Calculated properties

formula	system	method	remark	⟨ICOHP⟩ of intact Si–Si back bonds prior to surface modification (lifted surface Si bearing 3 added H) [eV]	average ICOHP per intact back bond to Si on the modified surface (raised surface Si coordinated by 3 added H) [eV]
initially bare Si(111), with adatoms and rest atoms (2×2), after adsorbing 15.6 H per nm²	1.53 nm² cell	r2SCAN+rVV10	a rebuilt layer, which a real surface needn't reach; from a provisional projection	-5.51	-5.52